formula & case & theory & remark & mean static dielectric constant at fixed strain & clamped static ε⊥, with the long axis at approx. 55° and the twofold axis at approx. 55° to the film normal and the normal within its acute angle & orientationally averaged ε∞ & lowest eigenvalue of the clamped static dielectric tensor & ε2^S (static, ε1^S ≤ ε2^S ≤ ε3^S, principal values) & ε_max^S (static, largest principal value) \\
\hline
monoclinic (P21/c) Hf0.5Zr0.5O2 with Ti on 12.5% of the cation sites & clamped to the polar phase's (111) plane at -2% biaxial strain, in its own lowest orientation, one quasi-random Hf14Zr14Ti4O64 cell & LDA & not checked against measurements; the monoclinic phase is strongly distorted & 25.5 & 24.7 & 5.39 & 16.8 & 23.7 & 36.0 \\